DFT results

GGA-PBE gives indium(III) telluride (space group Imm2) (+3% uniaxial strain parallel to [001]) an energy relative to the unstrained cell of 1.764 meV/atom and a uniaxial stress, positive in tension of 0.495 GPa.

GGA-PBE gives La438 (space group I4/mmm) (+2% (100) biaxial strain, out-of-plane dimension fixed) an energy relative to the unstrained cell of 9.256 meV/atom and a mean in-plane stress, positive in tension of 5.331 GPa.

GGA-PBE gives In4Sn intermetallic (space group C2/m) ((001) plane strained biaxially by +0.75%) (remark: doubtful) an energy relative to the unstrained cell of 0.301 meV/atom.

RPBE predicts that MgAgAs-type ScAuSn (-1.5% uniaxial strain parallel to [001]) has an energy relative to the unstrained cell of 1.437 meV/atom and a uniaxial stress, positive in tension of -1.264 GPa.

PBE+D3(BJ) predicts that Sn2GeSiO8 (space group Cmm2) (-1.5% uniaxial strain parallel to [001]) has an energy relative to the unstrained cell of 2.782 meV/atom and a uniaxial stress, positive in tension of -5.702 GPa.

MACE-MPA-0+D3(BJ) (machine-learned potential) predicts that YInN2 (yttrium indium nitride) (space group P4/nmm) ((001) plane strained biaxially by -0.75%) has an energy relative to the unstrained cell of 1.453 meV/atom and a mean in-plane stress, positive in tension of -2.297 GPa.

PET-OMAD-S+D3(BJ) (machine-learned potential) predicts that magnesium orthosilicate (space group Fd-3m) (-1% uniaxial strain parallel to [001]) has an energy relative to the unstrained cell of 0.778 meV/atom and a uniaxial stress, positive in tension of -2.723 GPa.

GGA-PBEsol gives a 2D sheet of platinum diselenide (uniaxially strained in-plane by +2%, normal to a shortest lattice vector) an energy relative to the unstrained cell of 3.230 meV/atom and a uniaxial stress, positive in tension of 1.357 N/m.

r²SCAN gives K3NaCr2O8 (space group P-3m1) (+2% uniaxial strain along [0001]) an energy relative to the unstrained cell of 1.259 meV/atom and a uniaxial stress, positive in tension of 1.440 GPa.

r2SCAN+rVV10 predicts that Zn2InAlO5 (space group P63/mmc) (-1% biaxial strain in the (0001) plane) has an energy relative to the unstrained cell of 2.153 meV/atom and a mean in-plane stress, positive in tension of -3.099 GPa.

SevenNet-l3i5 (machine-learned potential) gives Cs2LiVO4 (cesium lithium vanadium oxide) (space group Cmc21) ((001) plane strained biaxially by +1%) an energy relative to the unstrained cell of 0.666 meV/atom and a mean in-plane stress, positive in tension of 0.520 GPa.

GGA-PBEsol predicts that ScTaPd6 (space group P4/mmm) (+4.5% uniaxial strain along [001]) has an energy relative to the unstrained cell of 18.65 meV/atom and a uniaxial stress, positive in tension of 9.094 GPa.

r²SCAN gives InSc2AlN4 (indium scandium aluminum nitride) (space group P-4m2) ((001) plane strained biaxially by -0.75%) an energy relative to the unstrained cell of 0.679 meV/atom and a mean in-plane stress, positive in tension of -1.055 GPa.

PET-MAD-S 1.6 (machine-learned potential) predicts that Cu2PbO2 (copper lead oxide) (space group C2/c) (+6.75% shear deformation between [100] and [010]) has an energy relative to the unstrained cell of 3.867 meV/atom and a shear stress of 1.252 GPa.

rigid-ion Morse (force field) predicts that Ba2SrTi3O9 (barium strontium titanium oxide) (space group P4/mmm) (-1.5% uniaxial strain parallel to [100]) has an energy relative to the unstrained cell of 1.300 meV/atom and a uniaxial stress, positive in tension of -2.246 GPa.

GGA-PBEsol gives Pb6SSe2Te3 (space group C2/m) ((001) plane strained biaxially by +3.6%) an energy relative to the unstrained cell of 15.74 meV/atom and a mean in-plane stress, positive in tension of 2.251 GPa.